Computed values

With HSEsol, we obtain for Li₂CaZrF₈ (I4̄, tetragonal) a calculated minimum direct band gap of 8.75 eV, a crystal density of 3.67 g cm⁻³ and a ΔE vs. competing phases of -18 meV per atom. Calculations on Cd₁₅SnGe₈Si₈P₃₂ (P4̄, tetragonal) with r2SCANh yield a volume per atom of 21.9 A^3/atom. Calculations on a (310)-oriented surface of SiO₂ (Im3̄m, cubic) with r2SCAN meta-GGA yield an ionization potential of 6.36 eV. In experiments on SiO2 (amorphous), the ionisation energy is 9.4 eV. With r2SCAN+rVV10, we obtain for NaBi₃Se₅ (C2/m, monoclinic) a volume per atom of 28.2 A^3/atom.